Computed values

| Formula | Symmetry | Method | Electronic specific heat coefficient γ [mJ/(mol K²)] |
|---|---|---|---|
| CaPdSi | P21/c | PBEsol with the coupling to phonons | 4.23 |
| TiNb$_{5}$C$_{5}$ | Cm, No. 8 | PBEsol with the coupling to phonons | 10.52 |
| Sc$_{2}$Ni$_{2}$In | P4/mbm, No. 127 | PBEsol with the coupling to phonons | 7.70 |
| NdCu4Be | P-6m2 | PBEsol with the coupling to phonons | 16.12 |